formula	system	theory	remark	E_segr vs the same defect in bulk CoSi2 (<0 = bound) [eV]
diffusion of the Si vacancy along the coincidence interface of Si-terminated CoSi2(111) with N-terminated WC-type TaN(0001)	periodic interface cell with 7:12 surface cells, 10.9° between the lattices, TaN strain -2.2% × -2.2%	RPBE	the same calculation in r2SCAN missed its lab check; an idealized interface; may depend on the cell's width; a lower structure may exist; the clean interface may be only metastable	-1.14